Computed values

V2O5 in P6/mmm by DFT-HSE06 => magnetic moment per atom 0.0 μB per atom
ScHfCo4 in F-43m by DFT-r2SCAN => atomic volume 14 Å3/atom
Rb3KLi2Fe2F12 in P4/nmm by DFT-r2SCAN => maximum on-site magnetic moment 4.03 Bohr magnetons, magnetic polarization J 0.00 T, E(lowest non-FM order) − E(FM) -2 meV per magnetic atom
Al28Si6P21 in P-4m2 by DFT-r2SCAN => atomic volume 20 Å3/atom
alpha-AlF3 in R-3c, temperature: 300 by DFT-PBEsol => κL along the c axis at room temperature from the phonon BTE with PBEsol 19.73 W/m·K [experiment: AlF3 (phase not stated): thermal conductivity = 0.31 W/(m K) (cross-plane, 0.194-0.544 um film on sapphire)]
KZn2ScO4 in R-3m by DFT-HSE06 => calculated VBM–CBM gap 4.0 eV
K2BaMo2O8 in R3m, gap: G0W0 by the Bethe-Salpeter equation (on r2SCAN's bands, from G0W0's gap) => calculated optical gap (first bright exciton, based on the G₀W₀ band gap) 4.91 eV
CrVO4 in Pnc2 by r2SCAN+U => K0 195 GPa [experiment: CrVO4 (CrVO4-type, Cmcm): bulk modulus = 63 GPa]